First-principles data

Sr3CuAg2As3 in R32, -2% biaxial strain in the (10-10) plane | GGA-PBEsol | density of states within about 0.2 eV of the Fermi level 0.190 states/eV per atom | energy relative to the unstrained cell 7.013 meV/atom | mean in-plane stress, positive in tension -2.487 GPa
AuAg2Sn in P3m1, #156 | WC | density of states within about 0.2 eV of the Fermi level 0.304 states/eV per atom | mean Fermi velocity 11.03 10⁵ m/s
Ni5Ge in Cmmm, #65 | GGA-PBEsol | density of states within about 0.2 eV of the Fermi level 1.245 states/eV per atom | spin polarisation near the Fermi level -26.79 % | shear modulus (Hill average) 82.90 GPa | Young's modulus (Hill average) 221.1 GPa | largest spin moment on one atom 0.182 μB | Poisson's ratio (Hill average) 0.334
MgY2Ag in P4mm, #99 | LAK | density of states within about 0.2 eV of the Fermi level 1.160 states/eV per atom | mean Fermi velocity 2.587 10⁵ m/s
LiCaRuGa3 in R3m, #160 | HISS+SOC | density of states within about 0.2 eV of the Fermi level 0.384 states/eV per atom
PtAgCu2 in P2/m, #10 | MS0 | density of states within about 0.2 eV of the Fermi level 0.356 states/eV per atom | mean Fermi velocity 6.936 10⁵ m/s
InSnSb2 in R-3m | DFT-LDA (remark: doubtful) | density of states within about 0.2 eV of the Fermi level 0.537 states/eV per atom
Ta4W in I4/m, #87 | HSE12s | density of states within about 0.2 eV of the Fermi level 0.820 states/eV per atom
TaZnAl in P4/nmm, #129, fixed TaAuAl cell | r2SCAN+SOC | density of states within about 0.2 eV of the Fermi level 0.455 states/eV per atom
NiInCu2 in I-4m2, #119 | r2SCAN+rVV10 | density of states within about 0.2 eV of the Fermi level 0.435 states/eV per atom | mean Fermi velocity 7.453 10⁵ m/s | Drude plasma energy (mean over directions) 7.351 eV | Drude plasma energy (in the basal plane) 6.980 eV | Drude plasma energy (along c) 8.043 eV | resistivity times mean free path, ρλ (mean over directions) 7.454 10⁻¹⁶ Ω m²
monoclinic NiTi, +1% strain applied along the [100] axis | HISS | density of states within about 0.2 eV of the Fermi level 0.266 states/eV per atom | mean Fermi velocity 4.443 10⁵ m/s | energy relative to the unstrained cell 0.531 meV/atom | uniaxial stress, positive in tension 1.379 GPa
ordered PbGe0.5Sn0.5 in Pmm2, #25, pressurized to 1.5 GPa | GGA-PBEsol | density of states within about 0.2 eV of the Fermi level 0.233 states/eV per atom
Cu5Ga in Cmmm, #65, +2% biaxial strain in (001), no Poisson relaxation | r2SCAN meta-GGA | density of states within about 0.2 eV of the Fermi level 0.312 states/eV per atom | energy relative to the unstrained cell 9.390 meV/atom | mean in-plane stress, positive in tension 5.885 GPa
LaY2NO2 in P-3m1, #164, fixed LaSc2NO2 cell | r2SCAN+SOC (remark: doubtful: the average over energy may be far from the value at the Fermi level itself, and can even change the other way) | density of states within about 0.2 eV of the Fermi level 0.212 states/eV per atom
Hf2TiTe6 in P-3m1, #164, biaxially strained by -1% in the (0001) plane | r2SCAN+D3(BJ)-ATM | density of states within about 0.2 eV of the Fermi level 0.301 states/eV per atom | energy relative to the unstrained cell 1.942 meV/atom | mean in-plane stress, positive in tension -1.024 GPa
BaPdIn2 in Cmcm, #63 | optPBE-vdW | density of states within about 0.2 eV of the Fermi level 0.682 states/eV per atom
Cu2Ni3Sn2 in R-3m, on the lattice of Au2Ni3Sn2 | HISS+SOC | density of states within about 0.2 eV of the Fermi level 0.346 states/eV per atom
A15 Nb3Au | HISS | density of states within about 0.2 eV of the Fermi level 1.132 states/eV per atom
Cr2AlB in P63/mmc, #194 | r2SCAN meta-GGA | density of states within about 0.2 eV of the Fermi level 0.794 states/eV per atom
Pt2Au in Immm | r2SCAN meta-GGA | density of states within about 0.2 eV of the Fermi level 1.274 states/eV per atom | mean Fermi velocity 3.606 10⁵ m/s | Drude plasma energy (mean over directions) 6.708 eV | resistivity times mean free path, ρλ (mean over directions) 6.094 10⁻¹⁶ Ω m²
HfSnS2Te2 in P3m1 | DFT-LDA | density of states within about 0.2 eV of the Fermi level 0.282 states/eV per atom
Zn4S2SeTe in P4mm | r2SCAN meta-GGA | density of states within about 0.2 eV of the Fermi level 0.102 states/eV per atom
Cu5Al in P-62m, #189 | HSE12s | density of states within about 0.2 eV of the Fermi level 0.213 states/eV per atom
rock-salt gallium monophosphide in Fm-3m, #225 | r2SCAN+SOC | density of states within about 0.2 eV of the Fermi level 0.509 states/eV per atom | mean Fermi velocity 8.105 10⁵ m/s
W2Mo3 in R-3m | LDA (VWN) | density of states within about 0.2 eV of the Fermi level 0.546 states/eV per atom
La2AlGa in Amm2 | HSE06 hybrid DFT | density of states within about 0.2 eV of the Fermi level 0.596 states/eV per atom | mean Fermi velocity 2.534 10⁵ m/s
GaAl3N3As in Cm, #8 | r2SCAN+SOC | density of states within about 0.2 eV of the Fermi level 0.071 states/eV per atom
V2W3C2N3 in P-6m2, #187 | r2SCAN meta-GGA | density of states within about 0.2 eV of the Fermi level 0.239 states/eV per atom
Ti4TaCo3 in P4/mmm | HSE06 hybrid DFT | density of states within about 0.2 eV of the Fermi level 0.644 states/eV per atom
TaWMo2N4 in Pmm2, #25 | r2SCAN meta-GGA | density of states within about 0.2 eV of the Fermi level 0.465 states/eV per atom
Ba4As in Pm-3m | HSE06 hybrid DFT | density of states within about 0.2 eV of the Fermi level 0.973 states/eV per atom | shear modulus (Hill average) 10.05 GPa | Young's modulus (Hill average) 25.13 GPa | elastic constant C11 35.83 GPa | elastic constant C12 7.19 GPa | elastic constant C44 7.91 GPa
TiNiGa in P-62m, #189 | HSE06 hybrid DFT | density of states within about 0.2 eV of the Fermi level 0.341 states/eV per atom